According to r2SCAN+rVV10, the reaction Hf-O + H2O → Hf-OH + H-O of one molecule with one Hf-O bond in HfO2 with an amorphous structure (attack at Hf 7-fold coordinated by O, leaving O 2-fold coordinated by Hf with a 113° bond angle, one 1.92 Å bond chosen for low TS and product energies) (remark: this method missed its lab check on reaction energies; a learned potential made the glass; other bonds change too; the search is unsure in glasses with a metal; the attacked bond doesn't fully break) has a Gibbs free energy of reaction at 25 °C with each gas at 1 bar of -0.85 eV, a Gibbs free energy of reaction at 400 °C with each gas at 1 bar of -0.22 eV and a Gibbs free energy of reaction at 900 °C with each gas at 1 bar of 0.57 eV.